Simulation summary

| compound | space group | system | method | remark | result | measured |
|---|---|---|---|---|---|---|
| monoclinic NaNbN2 | No. 14 | - | DFT-r2SCAN | - | magnetic moment 0.00 μB per atom | - |
| Y6Ge2RuS14 | P3 | - | r2SCANh | - | E_form -1.77 eV atom⁻¹ | - |
| CsRb2Mg2Cl7 | I4/mmm | - | r2SCAN+rVV10 | - | theoretical density 3.06 g/cm³; formation energy with respect to competing phases 5 meV atom⁻¹; cohesive energy per atom 3.59 eV atom⁻¹ | - |
| orthorhombic Zr2IrAu2Zn | No. 38 | (011) surface | DFT (LDA) | - | specific surface energy 1.89 J/m2 | - |
| hexagonal Ba2Al3Si3 | No. 193 | - | a learned potential, on a structure that the potential relaxed and DFT didn't | - | volume of the MLFF-optimized structure without DFT optimization 29.86 Å³/atom; E_f (MLIP energy and geometry, not DFT-relaxed) -0.178 eV atom⁻¹; machine-learned force field energy above the hull of competing phases (MLFF-optimised geometry, not optimised by DFT) 228 meV atom⁻¹ | - |
| orthorhombic Gd3Co | No. 62 | - | DFT-r2SCAN | - | theoretical density 8.24 g/cm³; formation energy with respect to competing phases 26 meV atom⁻¹; cohesive energy per atom 4.21 eV atom⁻¹; DOS at E_F 0.72 per eV per atom | density 8.29 g/cm³ (Fe3C type, single crystal, X-ray density, single-crystal X-ray diffraction) |
| monoclinic Mg25Al2O28 | No. 12 | - | DFT-HSE06 | - | calculated band gap 5.86 eV | - |
| tetragonal Pt14CuGe | No. 123 | - | DFT-r2SCAN | - | incompressibility 256 GPa | - |
| orthorhombic TiSbTe | No. 71 | - | DFT-r2SCAN | - | shear modulus G 53 GPa; Young's modulus (Y) 130 GPa | - |
| hexagonal Cu2SnSb2 | No. 194 | - | DFT-r2SCAN | - | mean atomic volume 21.0 Å³/atom | - |
| tetragonal ordered Hf0.5Zr0.5O2 | No. 115 | - | r2SCAN+rVV10 | - | mean atomic volume 11.1 Å³/atom | - |
| cubic ordered Hg0.25Cd0.75S | No. 215 | interstitial Ag (Ag_i) | r2SCAN+rVV10 | may include the filling of a band | single-atom silver binding energy in the host -1.62 eV | - |
| trigonal ordered Cd0.5Zn0.5O | No. 156 | - | B3LYP | - | mean atomic volume 14.5 Å³/atom | - |
| rocksaline MgWN2 | - | - | DFT-HSE06 | - | mean atomic volume 9.6 Å³/atom | - |
| Mo26Sn | Im-3m | - | DFT-r2SCAN | - | mean atomic volume 15.8 Å³/atom | - |
| rhombohedral SrCaPI | No. 160 | - | HSE06+D3 | - | E_form -1.64 eV atom⁻¹ | - |
| hexagonal CsW9N12 | No. 189 | - | DFT-r2SCAN | - | theoretical density 11.31 g/cm³; formation energy with respect to competing phases 134 meV atom⁻¹; cohesive energy per atom 6.32 eV atom⁻¹; DOS at E_F 0.13 per eV per atom | - |
| orthorhombic Sr2Mn2O4Se | No. 62 | - | DFT-HSE06 | - | calculated minimum direct band gap 3.16 eV | - |
| hexagonal ordered Ge0.125Si0.875 | No. 186 | (30-31) surface | DFT-r2SCAN | may be polar | specific surface energy 1.41 J/m2 | - |
| monoclinic Zr8Co7Bi8 | No. 6 | - | DFT-r2SCAN | - | E_form -0.39 eV atom⁻¹ | - |
| InGa3As4 | I-42m | - | DFT-HSE06 | - | calculated minimum direct band gap 1.08 eV | In0.25Ga0.75As (alloy, F-43m): band gap 1.18 eV (film, strained on GaAs, optical measurement) |
| tetragonal La4Bi2MgO4 | No. 139 | - | DFT-r2SCAN | - | mean atomic volume 21.2 Å³/atom | - |
| tetragonal TbY2Ni6B6C3 | No. 139 | (116) surface, spin-restricted | DFT-r2SCAN | - | specific surface energy 1.67 J/m2 | - |
| cubic LiPtZn2 | No. 216 | - | r2SCAN+rVV10 | - | E_form -0.45 eV atom⁻¹ | - |